Computed values

formula; system; functional; remark; kB T² d ln k_des/dT for molecular desorption at 250 °C [eV]; log10 k_des (k_des in s⁻¹) for desorption of the intact molecule at 150 °C; log10 k_des (k_des in s⁻¹) for desorption of the intact molecule at 250 °C; log10 k_des (k_des in s⁻¹) for desorption of the intact molecule at 350 °C; log10 k_des (k_des in s⁻¹) for desorption of the intact molecule at 450 °C
a-SiO2 (4.1 OH/nm²); tris(tert-butoxy)(hydroxy)silane adsorbed, 1.45 nm² surface unit cell; transition-state theory on optB88-vdW//r2SCAN+rVV10; "not checked against measurements; one patch of a glass that a learned potential made; the slab has a lower form"; 1.78; -1.4; 2.7; 5.4; 7.4